{"compound": "Ag2InGaTe4", "space_group": "I-42m", "system": "temperature: 300", "method": "Boltzmann equation in PET-MAD, on a structure that the potential relaxed and DFT didn't", "off-diagonal share of the lattice thermal conductivity at 300 K in an MLIP-based BTE calculation [%]": 4.01, "four-phonon scattering fraction for heat-carrying phonons at 300 K (BTE, MLIP) [%]": 21.3, "phonon mean-free-path at a normalised accumulated thermal conductivity of 0.5 at 300 K (Peierls–Boltzmann equation, ML interatomic potential) [nm]": 65.0, "κ_lat (a axis, 300 K, MLIP-BTE) [W/m-K]": 2.25, "MLIP-BTE κl ∥ b at 300 K [W/m-K]": 2.25, "κL,c(300 K) from MLIP + phonon BTE [W/m-K]": 1.96}
{"compound": "tetragonal WMo2Tc3Al", "space_group": "P4/nmm", "method": "DFT-r2SCAN", "bulk elastic modulus [GPa]": 265}
{"compound": "monoclinic Ta2W3Si10", "space_group": "C2/m", "system": "(113) facet", "method": "DFT-r2SCAN", "specific surface energy [J/m^2]": 2.35}
{"compound": "monoclinic BaReOs3Si4", "space_group": "P21/m", "method": "Meep, on r2SCAN", "contrast of the reticle's dense line/space pattern [%]": 97.0, "mask-induced best-focus difference between two pitches [nm]": 5.2}
{"compound": "Ga2Se3", "space_group": "C2/m", "experiment": "Ga2Se3 (α, sphalerite, F-43m): smallest direct gap 2.1 eV", "method": "DFT-HSE06", "calculated Eg (direct) [eV]": 2.91, "density [g/cc]": 4.00, "signed distance to the hull of all other phases (positive above) [meV atom⁻¹]": 26}
{"compound": "cubic ScHf3N4", "space_group": "Pm-3m", "method": "G0W0@r2SCAN", "hot-electron lifetime at 2 eV (G0W0) [fs]": 6.9, "inelastic mean free path of electrons at 2 eV from one-shot GW [nm]": 6.0, "inelastic mean free path of electrons at 5 eV from one-shot GW [nm]": 1.1, "G0W0 hole lifetime at 2 eV [fs]": 6.9, "hole λ_inel (2 eV, G₀W₀) [nm]": 6.6}
{"compound": "orthorhombic ZnBe3Te4", "space_group": "I212121", "system": "(015) facet", "method": "DFT-r2SCAN", "specific surface energy [J/m^2]": 0.52}
{"compound": "cubic barium ruthenium trioxide", "method": "DFT-r2SCAN", "G-modulus [GPa]": 100, "Young's modulus [GPa]": 252}
{"compound": "hexagonal strontium disilicide", "space_group": "P6/mmm", "experiment": "SrSi2 (cubic, P4332): density 3.35 g/cm³", "method": "DFT-r2SCAN", "density [g/cc]": 3.50, "atomization energy per atom [eV per atom]": 4.07, "density of states at the Fermi level [per eV per atom]": 0.578}
{"compound": "monoclinic BaCo(SO4)2", "space_group": "C2/m", "method": "r2SCAN+U", "volume [A^3/atom]": 13.9}
{"compound": "tetragonal ordered GaSb0.8P0.2", "space_group": "I-4", "system": "temperature: 900, bands: hse06, carriers: holes, doping: 19", "method": "strained cells' levels (r2SCAN, without spin-orbit coupling)", "valence-band deformation potential [eV]": 2.3}
{"compound": "cubic arsenic sesquisulfide", "space_group": "Fd-3m", "experiment": "As4S6 (amorphous): bulk modulus 13 GPa", "method": "r2SCAN+rVV10", "bulk elastic modulus [GPa]": 6}